DFT results

Compound	System	Method	Remark	Result
pristine Ru(0001)	reaction Si(OH)(OtBu)3 → C12H27O4Si* + H* (by O-H scission; Si(OH)(OtBu)3 = tris(tert-butoxy)(hydroxy)silane) at a full inhibitor layer of aniline (bound by aniline → C6H6N* + ½ H2; 1.9 per nm²), less one molecule per cell,, supercell area 1.57 nm², p_gas = 10 Pa	transition-state theory on rev-vdW-DF2//r2SCAN+rVV10	not checked against measurements; an unconfirmed saddle; with estimated vibrations	Arrhenius parameter Ea for the rate constant from the adsorbed state at 250 °C 0.03 eV; log10 of the forward rate constant from the adsorbed state (s⁻¹) at 250 °C 12.8; log10 of the probability of reaction per gas-surface collision at 250 °C 0.0
hydroxylated (1̄11) surface of monoclinic HfO₂ with terminal and bridging OH coverages of 2.3 and 2.3 nm⁻², respectively	reaction [C6H5N]H* + Ru(EtCp)2 → [C6H5N]Ru(EtCp)* + EtCpH (Ru(EtCp)2 = bis(ethylcyclopentadienyl)ruthenium) at a full inhibitor layer of aniline (bound by aniline + OH* → C6H6N* + H2O; 4.6 per nm²), supercell area 1.31 nm², p_gas = 10 Pa	transition-state theory on r2SCAN+rVV10	not checked against measurements; from a constrained structure, not a true saddle; with estimated vibrations	Arrhenius parameter Ea for the rate constant from the adsorbed state at 250 °C 10.41 eV; log10 of the frequency factor for reaction of the adsorbed molecule in s⁻¹ at 250 °C 13.2; log10 of the forward rate constant from the adsorbed state (s⁻¹) at 250 °C -87.1; log10 of the probability of reaction per gas-surface collision at 250 °C -100.4
α-cristobalite SiO2(101) with 4.9 OCH3 per nm²	RuO4 adsorbed, 1.63 nm² cell	transition-state theory on rev-vdW-DF2//r2SCAN+rVV10	not checked against measurements	log10 of the molecular desorption rate constant in s⁻¹ at 150 °C 12.6
pristine W(110)	reaction [C4H9S]* + Al(iBu)3 → iBu* + [C4H9S]Al(iBu)2 (Al(iBu)3 = triisobutylaluminium) at a full inhibitor layer of butanethiol (bound by BuSH → C4H9S* + ½ H2; 6.1 per nm²), less one molecule per cell,, surface cell area 1.48 nm²	r2SCAN+rVV10	not checked against measurements; from a constrained structure, not a true saddle; the reference layer relaxed to a lower form	apparent barrier (transition state vs. separated reactants) 3.62 eV; energy barrier with respect to the adsorbed state 4.34 eV
pristine Cu(100)	reaction Hf(NMe2)4 → C8H23HfN4* + H* (by C-H scission; Hf(NMe2)4 = tetrakis(dimethylamido)hafnium) at a full inhibitor layer of butanethiol (bound by BuSH → C4H9S* + ½ H2; 5.9 per nm²), less one molecule per cell,, supercell area 1.01 nm², p_gas = 10 Pa	transition-state theory on optB88-vdW//r2SCAN+rVV10	not checked against measurements; a higher saddle may lie on the way; a product has no bond to the surface, and might desorb; the reference layer relaxed to a lower form; with estimated vibrations	decadic logarithm of the reverse reaction rate constant, k in s⁻¹, at 250 °C -3.2
bare (100) face of TiN	bis(ethylcyclopentadienyl)ruthenium adsorbed on a full inhibitor layer of octylphosphonic acid (bound by OctPO3H2 → PC8H18O3* + ½ H2; 5.0 per nm²), supercell area 1.78 nm², p_gas = 10 Pa	transition-state theory on optB88-vdW//r2SCAN+rVV10	not checked against measurements; its electronic state is in doubt; with estimated vibrations	log10 of the fractional coverage of physisorbed or chemisorbed intact molecules in equilibrium with the gas at 250 °C, not counting reactions -8.5